DFT results

L10 Ni2FeGa (I4/mmm) was studied in GGA-PBE, where its largest atomic moment equals 2.66 μB, its magnetisation equals 0.82 T, its size of the spin polarisation at Fermi level equals 42 % and its lead of parallel spins over the best other order equals 71 meV per magnetic atom. Measurements on Ni2FeGa (orthorhombic martensite) find a saturation moment per atom of 0.792 μB (5 K).
Bi2AlS4I (C2/m) was studied in HSE, where its calculated band gap equals 2.30 eV.
MnCrWO6 (Pc) was studied in r2SCAN+U, where its largest atomic moment equals 3.31 μB, its magnetisation equals 0.00 T and its lead of parallel spins over the best other order equals -2 meV per magnetic atom.
Within HSE, La2SnSe3 (P-4m2) is found to have a magnetic moment of 0.00 μB per atom.
Within HSE, IrBrCl2 (C2/m) is found to have a calculated band gap of 2.96 eV.
Within DD-RSH-CAM with spin-orbit coupling, KBiCl2F6 (P63/mmc) is found to have a calculated band gap of 5.90 eV.
Within r²SCAN, Li3Mn5N4 (Cm) is found to have a magnetic moment of 0.00 μB per atom.
Within PBEsol+DMFT at 600 K with a fixed double counting, Y2Co9Ni6Cu2 (R-3m) (double counting: fixed, kelvin: 600) is found to have a magnetic ions' share of the states at the poorer edge of the gap by DMFT, taken as 0 if there is no gap or a wide band sets it of 0.0 %.
cubic double perovskite Ba2ScTaO6 was studied in HSE, where its magnetic moment equals 0.00 μB per atom.
ScWB4 (Pmmm) was studied in r²SCAN, where its shear modulus equals 206 GPa and its Young's modulus equals 492 GPa.
Within r2SCAN+rVV10, KInSe2 (R-3m) is found to have a mass that the first step gives off as Se of 12.7 %.
Ag2Te4IBr (P1) was studied in r2SCAN+rVV10, where its magnetic moment equals 0.00 μB per atom.
Within AFQMC on cohesion (against r2SCAN), LiCuP2N4 (I-4) is found to have a correction by AFQMC to the cohesive energy of 0.03 eV per atom.
CsTl3F4 (Pm) was studied in r²SCAN, where its volume equals 23.9 Å³ per atom.
Within r2SCAN+rVV10, BaRh2Sb2 (P4/nmm) is found to have a largest atomic moment of 0.34 μB, a magnetisation of 0.04 T, a size of the spin polarisation at Fermi level of 1 % and a lead of parallel spins over the best other order of 0.8 meV per magnetic atom.
TiMnNi2Be4 (I4/mmm) was studied in r2SCAN+rVV10, where its volume equals 10.0 Å³ per atom.